Simulation summary

## cubic boron arsenide, P at the B position (P_B), electrically neutral, 1x10^20 defects/cc
r2SCAN + T-matrix and Boltzmann transport results
remark: this method missed its lab check; rough, as its electronic state depends on the k-points
lattice thermal conductivity at 200 K: 112 W/(m K)
lattice thermal conductivity at 400 K: 87.5 W/(m K)
lattice thermal conductivity at 600 K: 74.7 W/(m K)